| formula | case | theory | remark | result |
|---|---|---|---|---|
| a 3-atom Ni cluster on bare NiAl(110) | lowest flat-lying form | r2SCAN+rVV10 | - | shortest Ni-Ni internuclear distance in the cluster 2.35 angstrom; minimum distance to surface Ni atoms 2.33 angstrom; Q_Bader of the cluster -1.07 e; Σm_Hirshfeld over the cluster atoms (spin only) 2.6 μ_B; cluster adhesion energy referenced to the unrelaxed gas-phase cluster in its supported shape (positive means bound) 7.42 eV |
| Ni_2/O-TiN(111) (full O layer on the next N sites) | lowest flat-lying form | r2SCAN+rVV10 | an idealized termination | shortest Ni-Ni internuclear distance in the cluster 2.26 angstrom; minimum distance to surface O atoms 1.89 angstrom; Q_Bader of the cluster 1.11 e; Σm_Hirshfeld over the cluster atoms (spin only) 3.2 μ_B; cluster adhesion energy referenced to the unrelaxed gas-phase cluster in its supported shape (positive means bound) 3.02 eV |
| a 6-atom Ni cluster on bare α-Al2O3(0001) | lowest heaped or upright form | r2SCAN+rVV10 | - | shortest Ni-Ni internuclear distance in the cluster 2.23 angstrom; minimum distance to surface O atoms 1.94 angstrom; Q_Bader of the cluster -0.02 e; Σm_Hirshfeld over the cluster atoms (spin only) 6.0 μ_B; cluster adhesion energy referenced to the unrelaxed gas-phase cluster in its supported shape (positive means bound) 6.91 eV |
| Ni_4 cluster on α-cristobalite SiO2(101) functionalized with F at 4.9 per nm² | lowest flat-lying form | r2SCAN+rVV10 | - | shortest Ni-Ni internuclear distance in the cluster 2.19 angstrom; minimum distance to surface F atoms 1.96 angstrom; Q_Bader of the cluster 0.54 e; Σm_Hirshfeld over the cluster atoms (spin only) 2.0 μ_B; cluster adhesion energy referenced to the unrelaxed gas-phase cluster in its supported shape (positive means bound) 1.24 eV |
| Ni5/Ta(110) | lowest flat-lying form | r2SCAN+rVV10 | - | shortest Ni-Ni internuclear distance in the cluster 2.67 angstrom; minimum distance to surface Ta atoms 2.41 angstrom; Q_Bader of the cluster -2.92 e; Σm_Hirshfeld over the cluster atoms (spin only) 0.0 μ_B; cluster adhesion energy referenced to the unrelaxed gas-phase cluster in its supported shape (positive means bound) 19.43 eV |
| 3-atom Ni nanocluster on a single-layer 1T-HfS2 nanosheet | lowest flat-lying form | r2SCAN+rVV10 | - | shortest Ni-Ni internuclear distance in the cluster 2.44 angstrom; minimum distance to surface S atoms 2.13 angstrom; Q_Bader of the cluster 0.54 e; Σm_Hirshfeld over the cluster atoms (spin only) 0.0 μ_B; cluster adhesion energy referenced to the unrelaxed gas-phase cluster in its supported shape (positive means bound) 8.12 eV |
| 2-atom Ni cluster adsorbed on Si(111) whose top Si atoms each carry one CH3 | lowest heaped or upright form | r2SCAN+rVV10 | may include a change of the surface itself; an atom lies within the surface | shortest Ni-Ni internuclear distance in the cluster 2.48 angstrom; minimum distance to surface H atoms 1.79 angstrom; Σm_Hirshfeld over the cluster atoms (spin only) 0.0 μ_B; cluster adhesion energy referenced to the unrelaxed gas-phase cluster in its supported shape (positive means bound) 4.85 eV |
| Ni5/MoS2 monolayer, freestanding, with 1 in 16 top S atoms vacant | lowest heaped or upright form | r2SCAN+rVV10 | - | shortest Ni-Ni internuclear distance in the cluster 2.29 angstrom; minimum distance to surface S atoms 2.08 angstrom; Q_Bader of the cluster 0.95 e; Σm_Hirshfeld over the cluster atoms (spin only) 2.3 μ_B; cluster adhesion energy referenced to the unrelaxed gas-phase cluster in its supported shape (positive means bound) 8.97 eV |
| 2-atom nickel nucleus on the clean ZrN(100) surface | lowest flat-lying form | r2SCAN+rVV10 | the program warned about an electronic state | shortest Ni-Ni internuclear distance in the cluster 2.36 angstrom; minimum distance to surface N atoms 1.83 angstrom; Q_Bader of the cluster -0.68 e; Σm_Hirshfeld over the cluster atoms (spin only) 0.8 μ_B; cluster adhesion energy referenced to the unrelaxed gas-phase cluster in its supported shape (positive means bound) 5.51 eV |
| 3-atom Ni cluster on bare Ta-terminated θ-TaN(0001) | lowest flat-lying form | PBEsol | - | shortest Ni-Ni internuclear distance in the cluster 2.68 angstrom; minimum distance to surface Ta atoms 2.44 angstrom; Q_Bader of the cluster -1.53 e; Σm_Hirshfeld over the cluster atoms (spin only) 0.0 μ_B; cluster adhesion energy referenced to the unrelaxed gas-phase cluster in its supported shape (positive means bound) 12.68 eV |
| Ni2/Cu(100) | lowest flat-lying form | r2SCAN+rVV10 | - | shortest Ni-Ni internuclear distance in the cluster 2.32 angstrom; minimum distance to surface Cu atoms 2.35 angstrom; Q_Bader of the cluster -0.09 e; Σm_Hirshfeld over the cluster atoms (spin only) 1.4 μ_B; cluster adhesion energy referenced to the unrelaxed gas-phase cluster in its supported shape (positive means bound) 5.53 eV |
| Ni_6 on monolayer h-BN | lowest heaped or upright form | r2SCAN+rVV10 | - | shortest Ni-Ni internuclear distance in the cluster 2.30 angstrom; minimum distance to surface N atoms 2.03 angstrom; Q_Bader of the cluster 0.20 e; Σm_Hirshfeld over the cluster atoms (spin only) 6.2 μ_B; cluster adhesion energy referenced to the unrelaxed gas-phase cluster in its supported shape (positive means bound) 1.38 eV |
| 2-atom nickel nucleus on the clean MgO(100) surface | lowest heaped or upright form | r2SCAN+rVV10 | - | shortest Ni-Ni internuclear distance in the cluster 2.08 angstrom; minimum distance to surface O atoms 1.84 angstrom; Q_Bader of the cluster -0.17 e; Σm_Hirshfeld over the cluster atoms (spin only) 2.0 μ_B; cluster adhesion energy referenced to the unrelaxed gas-phase cluster in its supported shape (positive means bound) 2.03 eV |
| 3-atom Ni cluster on the bare, p(2×2)-reconstructed Ge(100) surface with buckled dimers | lowest form found, including any reaction with the surface | r2SCAN+rVV10 | an atom lies within the surface; it reacts with the surface, and a lower structure may well be missing | shortest Ni-Ni internuclear distance in the cluster 2.46 angstrom; minimum distance to surface Ge atoms 2.25 angstrom; Q_Bader of the cluster -0.42 e; Σm_Hirshfeld over the cluster atoms (spin only) 0.0 μ_B; cluster adhesion energy referenced to the unrelaxed gas-phase cluster in its supported shape (positive means bound) 9.39 eV |
| Ni2/Al(111) | lowest flat-lying form | r2SCAN+rVV10 | - | shortest Ni-Ni internuclear distance in the cluster 2.43 angstrom; minimum distance to surface Al atoms 2.23 angstrom; Σm_Hirshfeld over the cluster atoms (spin only) 0.0 μ_B; cluster adhesion energy referenced to the unrelaxed gas-phase cluster in its supported shape (positive means bound) 6.36 eV |
| 6-atom nickel nucleus on the surface of monolayer WS2 | lowest heaped or upright form | r2SCAN+rVV10 | - | shortest Ni-Ni internuclear distance in the cluster 2.24 angstrom; minimum distance to surface S atoms 2.09 angstrom; Q_Bader of the cluster 0.87 e; Σm_Hirshfeld over the cluster atoms (spin only) 4.0 μ_B; cluster adhesion energy referenced to the unrelaxed gas-phase cluster in its supported shape (positive means bound) 5.59 eV |